DFT results

La₂YPd₂ in P4/mbm / r2SCAN / magnetic moment per atom: 0.00 μ_B/atom
SrGeH₆ in R3̄m / r2SCAN+rVV10 / magnetic moment per atom: 0.00 μ_B/atom
ZnS in P3m1 / r2SCAN / magnetic moment per atom: 0.00 μ_B/atom
RhSn in P6̄2m / r2SCAN / magnetic moment per atom: 0.00 μ_B/atom